Simulation summary

crystal & space group & case & functional & remark & result & observed \\
\hline
In₂GaP₃ & #156 & - & PBEsol & - & cell length a 4.053 Å; lattice constant c 9.958 Å; density ρ 4.599 g/cc; average nearest-neighbor distance 2.447 Å; min. Ga–1NN distance 2.351 Å; d_max from Ga to its first coordination shell 2.444 Å & - \\
mercurous bromide (HgBr) & #139 & - & r²SCAN+D3(BJ) & - & electron effective mass 0.35 m0 & - \\
PtSn2S6 & P-3m1 & - & PBE+D3(BJ) & - & average volume per atom 20.8 Å³/atom & - \\
cubic RbCdF3 & Pm-3m & - & HSEsol & - & theoretical smallest direct gap 6.831 eV & - \\
GaSc₅N₆ & #38 & -1% (001) biaxial strain & PBEsol & - & average volume per atom 12.7 Å³/atom & - \\
K₂FeCoSe₄ & #5 & -1.2% (001) biaxial strain & PBE & - & average volume per atom 26.9 Å³/atom & - \\
SnGeSi₄ & #21 & - & GFN1-xTB (tight binding) & - & longitudinal sound speed in the polycrystalline material 5.974 km s⁻¹; aggregate shear-wave velocity V_S 3.184 km s⁻¹; elastic-constant Debye temperature T_D 368.3 K & - \\
HfTa2Nb2N5 & Amm2 & - & PET-OMat-S (machine-learned potential) & - & maximum phonon frequency at Γ (simulation cell) 638.8 1/cm; relative energy taking the I4mm atomic ordering with 40% unlike-species pairs as zero 10.85 meV atom⁻¹ & - \\
copper antimony diselenide (CuSbSe₂) & #31 & - & PET-MAD-S 1.6 (machine-learned potential) & doubtful: it includes the strain energy of another functional's geometry & formation enthalpy -0.04 eV per atom & CuSbSe2 (Pnma): formation enthalpy -98.5 kJ/mol (298 K, EMF) \\
Mn₆IrPt & #187 & - & PET-OMat-S (machine-learned potential) & - & isotropic shear modulus μ (Hill approximation) 96.76 GPa; E_Hill 246.8 GPa; elastic stiffness constant C11 305.1 GPa; elastic stiffness constant C12 154.2 GPa; elastic stiffness constant C13 109.3 GPa; elastic stiffness constant C33 298.5 GPa & - \\
SrAu2As2 & P4/nmm & - & SevenNet-l3i5 (machine-learned potential) & - & average volume per atom 22.9 Å³/atom & - \\
lithium niobate (LiNbO₃) & #63 & - & SevenNet-l3i5 (machine-learned potential) & - & formation enthalpy -2.37 eV per atom & LiNbO3 (hexagonal, R3c): formation enthalpy -1365.2 kJ/mol (298 K) \\